Computed values

Formula  Space group  System  Method  Remark  Result  measured
KLiNb2O6  No. 155  -  SevenNet-l3i5 (machine-learned potential)  -  volume 13 Å^3/atom  -
SnSi3  P-4m2  +2.4% shear strain between [001] and [100]  MACE-MPA-0 (machine-learned potential)  -  strain energy 1.600 meV/atom; τ_shear 0.897 GPa  -
O6Pb2TiZr  No. 99  biaxially strained by +1.2% in the (001) plane  DFT (LDA)  -  volume 13 Å^3/atom  -
BiCl3  -  nanosheet, +1.6% in-plane uniaxial strain perpendicular to the shortest lattice vector  DFT (LDA)  -  conduction band minimum below the vacuum level 4.5 eV  -
C4Ta2TiV  No. 10  biaxially strained by +1% in the (010) plane  DFT (PBEsol)  -  largest Ta–ligand distance in the first coordination shell 2.219 Å; out-of-plane strain normal to (010) -0.521 %  -
Al3Ni2Y  No. 191  -  DFT (LDA)  doubtful: it includes the strain energy of another functional's geometry  formation energy -0.7 eV/atom  -
Se2Zr  -  nanosheet, ε = +2.4% along the shortest lattice translation, zero transverse strain  GFN1-xTB (tight binding)  -  strain energy 3.620 meV/atom; uniaxial membrane stress (negative in compression) 1.099 N/m  -
S2Sn  No. 122  biaxially strained by +1.2% in the (001) plane  DFT (PBE)  -  static relative permittivity 9  unstrained S2Sn (P-3m1): static permittivity 17.8 (in the basal plane, infrared reflectivity)
Ge2S2SeTe  -  nanosheet, isotropic in-plane strain of +0.8%  DFT (LDA)  -  electronic density of states near the Fermi level (within about 0.2 eV) 0.310 states/eV per atom; strain energy 1.195 meV/atom; mean in-plane stress (σxx + σyy)/2 (negative in compression) 0.846 N/m  -
3C-CSi  -  biaxially strained by -1% in the (001) plane  PBE0@PBE  -  theoretical Eg (direct) 6.390 eV  unstrained CSi (3C, F-43m): smallest direct gap 6.0 eV (298 K)
C4GeSnTa4  No. 156  -  MS2  -  theoretical bandgap energy 0.0 eV  -
CoPd  No. 166  uniaxial strain ε = -1% along [0001]  PET-OMat-S (machine-learned potential)  -  volume 13 Å^3/atom  -
Ge2HfTiO6  I4mm  -  DFT (PBE)  doubtful: it includes the strain energy of another functional's geometry  formation energy -2.2 eV/atom  -
F2Fe2OS2Sr2  No. 139  uniaxial strain ε = +2% along [100]  PET-OMat-S (machine-learned potential)  -  strain energy 2.257 meV/atom; axial stress under uniaxial loading (tensile positive) 2.070 GPa  -
In2GaP3  I-4m2  -3% biaxial strain in the (001) plane, other dimensions held  DFT (r2SCAN)  without LO-TO splitting  top zone-centre optical mode 376 cm⁻¹  -
AsIn2Sb  No. 115  biaxially strained by +1% in the (001) plane  PET-OMAD-S (machine-learned potential)  -  strain energy 1.138 meV/atom; mean in-plane stress σ∥ (positive = tensile) 0.583 GPa  -
GaMnPtRu  No. 216  -  PET-OMat-S (machine-learned potential)  -  lowest q = 0 optical phonon frequency ν_opt (minus sign if imaginary) 149.2 cm⁻¹  -
Mn4P8Si  No. 88  -  DFT (PBE)  -  theoretical lowest unoccupied minus highest occupied band energy on the Brillouin-zone sampling grid (can exceed the band gap, 0 if smaller than 0.1 eV) 0.00 eV  -
Ca3SO6  Cmcm  at 2 GPa  HSE06@PBE  -  theoretical Eg (direct) 3.604 eV  -
hcp Ni  No. 194  biaxially strained by -1.5% in the (0001) plane  revPBE  without LO-TO splitting  top zone-centre optical mode 253 cm⁻¹  -
B2N3Sc  No. 42  -  r2SCAN+SOC  -  theoretical Eg (direct) 2.594 eV  -
CoFe2Mn  No. 166  -  MACE-MPA-0 (machine-learned potential)  -  formation energy 0.1 eV/atom  -
MoS4W  -  nanosheet, isotropic in-plane strain of +0.75%  Stillinger-Weber (force field)  -  strain energy 1.421 meV/atom; mean in-plane stress (σxx + σyy)/2 (negative in compression) 1.054 N/m  -
GeNbO8Zr2  No. 115  -  DFT (PBE)  -  formation energy -2.6 eV/atom  -